First-principles data

According to rMS-RPBEl, Mn6ZnGaSn4 (#191) has a density of states within about 0.4 eV of the Fermi level of 0.646 states/eV per atom, a spin polarisation near the Fermi level of -44.53 % and a largest spin moment on one atom of 2.847 μB.
According to SG4, ZrPdGeSi (#31) has a density of states within about 0.2 eV of the Fermi level of 0.262 states/eV per atom.
At the HSE06 level, PtAu5 (#65) (-2.4% biaxial strain in the (100) plane) shows a density of states within about 0.2 eV of the Fermi level of 0.234 states/eV per atom, an energy relative to the unstrained cell of 5.793 meV/atom and a mean in-plane stress, positive in tension of -2.998 GPa.
At the vdW-DF-cx level, MnPdO4 (P-1) shows a volume of 11 Å³ per atom.
At the HSE06 level, MgNa2SiSe4 (I-42m) shows a calculated smallest direct gap of 2.866 eV.
According to MACE-MPA-0 (machine-learned potential), MnFeNiGa (F-43m) (at 10 GPa) (remark: without LO-TO splitting) has a top optical phonon of 260 cm⁻¹.
According to HSE06, Ti2Rh2SbAs (P-4m2) has a bulk modulus of 170 GPa.
At the MACE-MPA-0 (machine-learned potential) level, Ni3PdIn8 (Pm-3m) shows a lowest optical phonon at the zone centre (negative if imaginary) of 65.38 cm⁻¹.
At the r2SCAN+rVV10 level, Cu3MoN4 (Pmn21) shows an energy of formation of 0.2 eV per atom.
At the r2SCAN level, K2ZnGeCl6 (#146) (+3% biaxial strain in the (10-10) plane) shows a lowest optical phonon at the zone centre (negative if imaginary) of 29.49 cm⁻¹.
According to HSE06, 3C-SiC (+2.25% shear strain between [110] and [001]) has a calculated smallest direct gap of 5.687 eV. Measurements on unstrained SiC (cubic, F-43m) find a smallest direct gap of 6.0 eV (300 K).
At the HSE06 level, Lu3RhNi2 (P4/mmm) (on the lattice of Sc3RhNi2) shows a lowest optical phonon at the zone centre (negative if imaginary) of 68.99 cm⁻¹.